formula & space group & case & functional & remark & result \\
\hline
alpha-Al$_2$O$_3$ & - & ruthenium-on-aluminum substitution & DD-RSH-CAM & less sure for a partly filled d or f shell; the host's gap may be too wide & transition level ε(-1/-2) measured from the VBM 9.06 eV; transition level ε(-1/-2) measured down from the CBM 0.92 eV \\
beta-Si3N4 & P63/m & C on Si's site next to P on Si's site, in its lowest form at each charge & HSE & not checked against measurements & transition level ε(0/-1) measured from the VBM 3.79 eV; ∂(ε(0/-1) − E$_{VBM}$)/∂P 12 meV/GPa; rate of change with pressure of E$_C$ − E$_T$ for the (0/-1) level 2 meV/GPa \\
wurtzite GaN & - & fluorine–aluminum complex ($\mathrm{F_{i}}$–$\mathrm{Al_{Ga}}$), lowest-energy configuration for each charge state & r²SCAN & not checked against measurements & transition level ε(+1/-1) measured from the VBM 0.09 eV; ∂(ε(+1/-1) − E$_{VBM}$)/∂P -11 meV/GPa; rate of change with pressure of E$_C$ − E$_T$ for the (+1/-1) level 46 meV/GPa \\
HfZrO$_4$ & #7 & hydrogen–tungsten complex ($\mathrm{H_{i}}$–$\mathrm{W_{Hf}}$), ordered alloy, ground-state structure in each charge state & r²SCAN & not checked against measurements & transition level ε(0/-1) measured from the VBM 3.43 eV; ∂(ε(0/-1) − E$_{VBM}$)/∂P 30 meV/GPa; rate of change with pressure of E$_C$ − E$_T$ for the (0/-1) level -17 meV/GPa \\
zinc-blende GeSi & #216 & zinc in an interstitial position & DD-RSH-CAM & a lower state may be missing; this method missed its lab check & transition level ε(+1/0) measured from the VBM 0.53 eV; transition level ε(+1/0) measured down from the CBM 0.47 eV \\
t-HfO$_2$ & - & chromium-on-hafnium substitution & HSE & less sure for a partly filled d or f shell; a charge may not be stable; the host's gap may be too narrow; this method missed its lab check & transition level ε(+2/+1) measured from the VBM 1.28 eV; transition level ε(+2/+1) measured down from the CBM 5.04 eV; transition level ε(+1/0) measured from the VBM 1.40 eV; transition level ε(+1/0) measured down from the CBM 4.92 eV \\
S_Mo in free-standing monolayer 2H-MoS$_2$ under 2% biaxial compressive strain & - & - & dielectric-dependent range-separated hybrid r2SCAN & such values missed their lab check & transition level ε(+1/0) measured from the VBM 0.57 eV; transition level ε(+1/0) measured down from the CBM 2.44 eV; absolute (+1/0) transition level (vacuum level = 0) -6.01 eV; transition level ε(0/-1) measured from the VBM 1.78 eV; transition level ε(0/-1) measured down from the CBM 1.23 eV; absolute (0/-1) transition level (vacuum level = 0) -4.79 eV \\
diamond cubic Si & - & boron in an interstitial position & DD-RSH-CAM & a lower state may be missing; the guest may have taken a host atom's site; this method missed its lab check & transition level ε(+1/-1) measured from the VBM 0.92 eV; transition level ε(+1/-1) measured down from the CBM 0.16 eV \\
an adatom of F on free-standing monolayer InSe & - & - & r2SCAN+rVV10 & the same atoms are lower as another defect; such values missed their lab check & transition level ε(+1/0) measured from the VBM 1.13 eV; transition level ε(+1/0) measured down from the CBM 0.95 eV; absolute (+1/0) transition level (vacuum level = 0) -5.14 eV; transition level ε(0/-1) measured from the VBM 1.12 eV; transition level ε(0/-1) measured down from the CBM 0.95 eV; absolute (0/-1) transition level (vacuum level = 0) -5.15 eV \\
4H-SiC & - & indium-on-carbon substitution, 2b site, CN = 4 (Si), d$_{avg}$ = 1.88 Å & HSE & the host's gap may be too narrow; not checked against measurements & transition level ε(0/-1) measured from the VBM 2.05 eV; transition level ε(0/-1) measured down from the CBM 1.09 eV \\
N_S in free-standing monolayer 2H-WS$_2$ under 2% biaxial compressive strain & - & - & rev-vdW-DF2 & such values missed their lab check & transition level ε(+1/0) measured from the VBM -0.39 eV; transition level ε(+1/0) measured down from the CBM 2.26 eV; absolute (+1/0) transition level (vacuum level = 0) -6.23 eV; transition level ε(0/-1) measured from the VBM 0.70 eV; transition level ε(0/-1) measured down from the CBM 1.17 eV; absolute (0/-1) transition level (vacuum level = 0) -5.14 eV \\
interstitial Co atom in amorphous hydrogenated silicon carbonitride, a-SiCN:H, containing 39 at.% H & - & ensemble mean over amorphous models, lowest-energy site in each & r2SCAN+rVV10 on r2SCAN geometries & not checked against measurements; the glass is a bond-switching model & transition level ε(+2/+1) measured from the VBM 0.17 eV; transition level ε(+1/0) measured from the VBM 1.63 eV; transition level ε(0/-1) measured from the VBM 2.40 eV \\